{"compound": "WTiSi4", "space_group": "#38", "system": "under uniaxial strain of +2% in the [100] direction", "method": "DFT-r2SCAN", "density of states within about 0.2 eV of the Fermi energy [states/eV per atom]": 0.462}
{"compound": "Sn3Ge2Pb", "space_group": "#156", "method": "DFT-PBE", "density of states within about 0.2 eV of the Fermi energy [states/eV per atom]": 0.200}
{"compound": "CdCuS2", "space_group": "#115", "method": "DFT (LDA)", "density of states within about 0.2 eV of the Fermi energy [states/eV per atom]": 0.783, "mean carrier speed at the Fermi energy [10⁵ m/s]": 2.998}
{"compound": "PbCdSe2", "space_group": "#99", "system": "at p = 4 GPa", "method": "r2SCAN+rVV10", "density of states within about 0.2 eV of the Fermi energy [states/eV per atom]": 0.142}